* SnPb3SeTe3 (space group R3m, rhombohedral): PBEsol+SOC (remark: doubtful: it includes the strain energy of another functional's geometry) formation enthalpy -0.35 eV atom⁻¹
* K2YO6Br (space group Fm-3m): DD-r2SCANH+SOC calculated minimum direct energy gap 3.851 eV
* Cd3Zn2S4Se (space group R3m), -1.5% uniaxial strain along [11-20]: r2SCAN+D3(BJ)-ATM cell volume per atom 23.2 Å³/atom
* Ag6TeS6 (space group R-3m): HISS cell volume per atom 21.3 Å³/atom
* Ti4Cr (space group I4/m), on the lattice of V4Cr: r²SCAN mean nearest-neighbour distance 2.435 angstrom, mean distance between the titanium site and the 14 closest atoms 2.738 angstrom
* LiSn2I5 (space group C2, monoclinic): HSE calculated minimum direct energy gap 2.001 eV, harmonic average of the effective mass of holes over crystal directions 0.379 m0
* ScSn (space group Cmcm, orthorhombic): PET-OMat-S (machine-learned potential) (remark: without LO-TO splitting) ω_max(Γ) 224 1/cm
* ordered AlP0.75As0.25 (space group R3m, rhombohedral), biaxially strained by -1% in the (0001) plane: GFN1-xTB (tight binding) cell volume per atom 21.2 Å³/atom